r²SCAN with HSE06 band edges run on tetragonal Ga₂SiS (I4̄2d), S_Si, Δμ at the growth limit of lowest defect ΔH_f (remark: further charges may be stable) finished: formation energy with Fermi level at valence band top (charge +2) = -0.98 eV, formation energy with Fermi level at valence band top (charge 0) = 1.93 eV